Simulation summary

Calculations on the (001) surface of Y5Bi4S (space group I4/m) (9.2 Å film) with HSE06 (remark: doubtful: it includes the strain energy of another functional's geometry) yield a surface energy of 0.5 J/m².